{"compound": "orthorhombic PtCo₂CaO₆", "space_group": "Cmcm, #63", "method": "r²SCAN", "remark": "without LO-TO splitting", "highest-frequency Γ mode without LO–TO splitting [1/cm]": 653}
{"compound": "tetragonal TiMgLi₂O₄", "space_group": "I4̄, #82", "method": "DD-r2SCANH", "Eg^dir − Eg (DD-r2SCANH) [eV]": 0.31}
{"compound": "ZnC2PH6F", "space_group": "P21/c", "method": "HSE", "calculated smallest direct gap [eV]": 4.11}
{"compound": "rhombohedral ZrCs₄Te₃Se", "space_group": "R3c, #161", "method": "r2SCAN+rVV10 with independent particles and HSE06's gap, at long wavelengths", "IPA birefringence Δn(0) in the static limit": 0.044, "index of refraction n(λ → ∞) at the independent-particle level": 2.13}
{"compound": "rhombohedral CsClO₃", "space_group": "R3m, #160", "method": "r²SCAN", "hydrostatic charge constant (dh) [pC/N]": 5.2, "minimum principal piezoelectric strain coefficient for a field along the polar axis [pC/N]": 0.4, "largest shear component of the piezoelectric tensor dij [pC/N]": 11.4, "highest piezoelectric coupling k² for thickness-shear vibration [%]": 2.1}
{"compound": "monoclinic ZnIBr", "space_group": "C2/m, #12", "method": "r²SCAN", "density ρ [g/cc]": 3.99, "energy relative to the most stable decomposition products [meV/atom]": 22, "E_coh [eV atom⁻¹]": 2.21}
{"compound": "monoclinic AsOBr", "space_group": "P2₁, #4", "method": "HSE", "calculated VBM–CBM gap [eV]": 3.96}
{"compound": "tetragonal GaZn₂AgTe₄", "space_group": "I4̄2m, #121", "system": "carriers: electrons", "method": "a calculation of masses (PBEsol's bands fitted to HSE06's, with spin-orbit coupling)", "effective mass m* of electrons along the axis of smallest mass from the HSE06 hybrid functional [m₀]": 0.12, "maximum eigenvalue of the electron effective mass tensor at the HSE06 level [m₀]": 0.12, "HSE06 electron DOS mass [m₀]": 0.11, "assured m*_DOS,e (HSE06) [m₀]": 0.11, "HSE06 conduction-band complexity factor": 0.9, "assured HSE06 conduction-band complexity factor": 0.9}